a-InGaZnO (In:Ga:Zn = 4:1:1), O atom (bonded to 3 In and 1 Zn; 2.70 Å from the defect) at two interstitial H from a split H2 (charge 0; as one H on metal and a hydroxyl; the metals nearest to either H are In at 1.8 Å, In at 2.6 Å, In at 2.6 Å, In at 2.6 Å and In at 2.7 Å) | HSE06 on r²SCAN geometries (remark: such values missed their lab check; a learned potential made the glass) | ¹⁷O C_Q -3.48 MHz
clean NiAl(110) surface, O atom (bonded to H and C, and to Al of the surface) of intact adsorbed phenol, coverage 1.08 per nm² | r²SCAN+rVV10 | oxygen–hydrogen bond length 0.98 Å | oxygen–carbon bond length 1.40 Å | O(adsorbate)-Al(surface) bond distance 2.19 Å | vertical offset Δz from the highest non-H atom of the pre-adsorption surface 2.3 Å